crystal, space group, system, method, result
S7 Sb2, "P1̄, no. 2", -2% biaxial strain in the (001) plane, r²SCAN+D3(BJ), lattice constant a 6.504 Å; lattice constant b 6.520 Å; lattice constant c 10.99 Å; density 3.379 g/cm³; mean distance to the nearest neighbour 2.252 Å; shortest distance from Sb to its first shell of neighbours 2.356 Å
beta-molybdenum digermanide, -, -, DFT (LDA), elastic constant C13 89.21 GPa; elastic constant C33 376.9 GPa; elastic constant C44 155.3 GPa; Poisson's ratio (Hill average) 0.185; longitudinal speed of sound in a polycrystal 6.430 km/s; transverse speed of sound in a polycrystal 3.995 km/s
As1 Au1 Sr1, "P6̄m2, no. 187", +0.8% biaxial strain in the (0001) plane, LAK, density of states within about 0.2 eV of the Fermi level 0.031 states/eV per atom
Bi1 Co1 Rh2, "I4/mmm, no. 139", -, DFT-r2SCAN, elastic constant C12 125.7 GPa; elastic constant C13 145.3 GPa; elastic constant C33 255.4 GPa; elastic constant C44 59.44 GPa; largest spin moment on one atom 2.037 μB; orbital moment of the most magnetic element 0.091 μB